Calculated properties

We ran hybrid DFT (HSE06) on a (11-20)-oriented surface of Hf3O (space group P6322) (film thickness 13.8 Å) (remark: doubtful: it includes the strain energy of another functional's geometry) and found that its specific surface energy is 2.63 J m⁻².
We ran MACE-MPA-0 (machine-learned potential) on the (100) surface of Ti3In (space group I4/mmm) (8.0 Å film) and found that its specific surface energy is 1.58 J m⁻².